Within r²SCAN+rVV10, orthorhombic CsIn₂Br₃ (Pmc2₁) is found to have a mean electron mass of 0.53 m_e. Within r²SCAN + spin-orbit coupling, scheelite-type AgTcO₄ is found to have a valence spin splitting of 0.00 meV, a valence spin splitting coefficient α of 0.00 eV Å, a conduction spin splitting of 0.00 meV and a conduction spin splitting coefficient α of 0.00 eV Å. Within r²SCAN+U, monoclinic Li₃Fe₂(AsO₄)₃ (P2₁/c) is found to have an energy above hull of 8 meV/atom and a density of 3.86 g/cm³. monoclinic Rb₂LaInBr₆ (P2₁/c) was studied in r²SCAN+rVV10, where its mean Bader basin volume (Rb) equals 29.4 Å³, its mean Bader basin volume (La) equals 21.6 Å³, its mean Bader basin volume (In) equals 31.1 Å³ and its mean Bader basin volume (Br) equals 44.2 Å³. trigonal PbNiUO₆ (P312) was studied in r²SCAN+U, where its electrons per atom (filled shells, U 6d) equals 1.7, its band centre from the valence band top (filled shells, U 6d) equals -3.66 eV, its electrons per atom (filled shells, U 5f) equals 2.4, its band centre from the valence band top (filled shells, U 5f) equals -2.01 eV, its electrons per atom (filled shells, O 2p) equals 4.7 and its band centre from the valence band top (filled shells, O 2p) equals -2.39 eV. Within DFT-r2SCAN, jeppeite (K2Ti6O13) (C2/m) is found to have an energy of formation of -3.20 eV/atom. Within r²SCAN+rVV10, monoclinic RbK₂AcCl₆ (P2₁/c) is found to have a field gradient Vzz (Rb) of -2.96 ×10²¹ V/m², a field gradient's asymmetry (Rb) of 0.63, a quadrupole coupling size (Rb) of 9.56 MHz, a highest NQR line (Rb) of 5.09 MHz, a field gradient Vzz (K) of 1.38 ×10²¹ V/m² and a field gradient's asymmetry (K) of 0.74. Within DFT-r2SCAN, orthorhombic Ca₂LaSi₄ (Immm) is found to have a mean Bader charge (Ca) of 1.32 e, a mean Bader charge (La) of 1.35 e and a mean Bader charge (Si) of -1.00 e. LaMg6Cu2 (P4/mmm) was studied in DFT-r2SCAN, where its bulk modulus equals 49 GPa. Within DFT-r2SCAN, TaNb14Sn (P4/mmm) is found to have a states at Fermi level with spin-orbit coupling of 1.15 per eV per atom. Cs3Pb2PaTe6 (C2/m) was studied in r²SCAN + spin-orbit coupling, where its valence spin splitting equals 0.00 meV, its valence spin splitting coefficient α equals 0.00 eV Å, its conduction spin splitting equals 0.00 meV and its conduction spin splitting coefficient α equals 0.00 eV Å. Antimony-121 Mössbauer spectra of trigonal Sc₃Sb₂S (P-3m1) was studied in DFT-r2SCAN, where its isomer shift against InSb (Sb) equals 1.38 mm/s, its quadrupole coupling (Sb) equals 0.39 mm/s, its field gradient Vzz (Sb) equals -0.89 ×10²¹ V/m² and its field gradient's asymmetry (Sb) equals 0.00.